Simulation summary

HSE06 ΔSCF on r²SCAN+rVV10 geometries gives a surface Hf atom (bonded to 4 O and 2 F, and to O of the adsorbate; 1.0 Å below the adsorbate-free surface's top heavy atom; one of 2 alike) beside reacted Si(OEt)4 (split into C6H15O3Si (on Hf and O) and C2H5O (on Hf)) on (001) facet of monoclinic-phase HfO₂, fluorinated to 7.6 bridging F per nm² (coverage 0.95 × 10¹⁴ cm⁻²) (remark: its lab check passed, but had no case like this; one of several forms of this termination; the surface is metastable, as it has a lower form; other products may be lower; less sure for a transition metal in a compound) a hafnium 4f7/2 core-electron binding energy shift (ΔCEBE) from the same level in the substrate of 0.23 eV.